Computed values

According to r2SCAN meta-GGA, LiH<sub>4</sub>Cl<sub>5</sub> [I-4, no. 82] has an enthalpy of formation of -0.84 eV/atom.

At the r2SCAN meta-GGA level, Ca<sub>4</sub>In<sub>3</sub>Ge<sub>4</sub> [C2/m, no. 12] shows an enthalpy of formation of -0.59 eV/atom.

According to r2SCAN+rVV10, CaBiI [P2<sub>1</sub>/m, no. 11] has an enthalpy of formation of -1.21 eV/atom.

At the r2SCAN meta-GGA level, Th2Pb [Pnma] shows an enthalpy of formation of -0.31 eV/atom.

According to HSE06+D3, AlHS [P3m1] has an enthalpy of formation of -0.62 eV/atom.

According to HSE06+D3, KInS<sub>2</sub> [I4/mcm, no. 140] has an enthalpy of formation of -1.13 eV/atom.

At the r2SCAN meta-GGA level, SrNiSb [P-6m2, no. 187] shows an enthalpy of formation of -0.72 eV/atom.

At the vdW-DF-cx level, SrSnS<sub>2</sub> [Pm, no. 6] shows an enthalpy of formation of -1.39 eV/atom.

At the optB86b-vdW level, GeBrCl4 [P-3] shows an enthalpy of formation of -0.84 eV/atom.

At the r2SCAN meta-GGA level, LiAu<sub>5</sub> [Cmmm, no. 65] shows an enthalpy of formation of -0.25 eV/atom.

In the lab, MgZn (phase not stated) shows a formation enthalpy of -17.6 kJ/mol. At the r2SCAN meta-GGA level, ordered Mg<sub>0.5</sub>Zn<sub>0.5</sub> [P2<sub>1</sub>3, no. 198] shows an enthalpy of formation of 0.00 eV/atom.

At the DFT (PBE) level, ReC [P-6m2, no. 187] shows an enthalpy of formation of 0.22 eV/atom.